Formula & Symmetry & Method & Bulk modulus B_0 [GPa] \\
\hline
Zr4N2H & C2/m & DFT (r2SCAN) & 179 \\
CuTaO₃ & R3̄c & DFT (r2SCAN) & 236 \\